Computed values

| compound | symmetry | system | theory | remark | top optical phonon [cm⁻¹] |
|---|---|---|---|---|---|
| Al₂Zn₅S₈ | I4̄m2 | - | DFT-r2SCAN | without LO-TO splitting | 485 |
| SiH₃I | Pmn2₁ | at the lattice parameters of SiH₃Br | rVV10 | without LO-TO splitting | 2204 |
| RuSc₂Mg₃ | P4/mmm | - | DFT-r2SCAN | without LO-TO splitting | 295 |
| C40 TaSi2 | P6422 | - | PET-MAD-S 1.6 (machine-learned potential) | without LO-TO splitting | 387 |
| In₅Sb₃S₃ | Pmm2 | - | DFT-r2SCAN | without LO-TO splitting | 365 |
| ilmenite zinc metastannate | - | - | HISS | without LO-TO splitting | 681 |
| GaPd₈ | I4/mmm | - | GFN1-xTB (tight binding) | without LO-TO splitting | 173 |
| ZrSSe | P2₁/m | +1.5% isotropic strain within the (100) plane | PET-OMAD-S+D3(BJ) (machine-learned potential) | without LO-TO splitting | 318 |
| TlCuO₂ | R3̄m | - | DFT (LDA) | without LO-TO splitting | 634 |
| Ru₂HfB₂ | I4/mmm | - | DFT-r2SCAN | without LO-TO splitting | 501 |
| Ni₂Nb | Immm | - | DFT-r2SCAN | without LO-TO splitting | 239 |
| SrO4 | P2/m | - | DFT-PBEsol | without LO-TO splitting | 1383 |
| Al₃PSb₂ | P3m1 | at the lattice parameters of Ga₃PSb₂ | PET-OMat-S+D3(BJ) (machine-learned potential) | without LO-TO splitting | 433 |
| Ba2GaO3Cl | P4/nmm | - | MACE-MPA-0 (machine-learned potential) | without LO-TO splitting | 563 |
| Ta₂AgLiSe₆ | R3 | - | DFT-r2SCAN | without LO-TO splitting | 281 |
| IrLiTe₂ | P3̄m1 | [112̄0]–[11̄00] shear strain: +6.75% | DFT (LDA) | without LO-TO splitting | 341 |
| Pb2Cd2S3Se | R-3m | - | DFT-HSE06 | without LO-TO splitting | 250 |
| CuLi₂RbSe₂ | I4mm | - | PET-MAD-S 1.6 (machine-learned potential) | without LO-TO splitting | 337 |
| AlCu₂ | I4/mmm | - | DFT-PBEsol | without LO-TO splitting | 301 |
| HgZnTe2 | I-42d | at 1.5 GPa | Stillinger-Weber (force field) | without LO-TO splitting | 271 |
| TiCu₂Cl₆ | R3 | at the lattice parameters of Cu₂SnCl₆ | r2SCAN+D3(BJ) | without LO-TO splitting | 325 |
| Y₂AsN | P4/mmm | at 5 gigapascals | WC | without LO-TO splitting | 314 |
| HgNiF₆ | R3̄ | - | DFT-r2SCAN | without LO-TO splitting | 624 |
| KCsAsF₆ | P3m1 | - | DFT-r2SCAN | without LO-TO splitting | 515 |